1. hydroxylated monoclinic HfO2(001), with 7.6 bridging OH per nm², after adsorbing 0.9 HCl per nm², 1.05 nm² cell: r2SCAN+rVV10 (remark: from a provisional projection) average O-Hf back-bond ICOHP after surface modification (unbroken bonds, surface O with 1 added H) -3.73 eV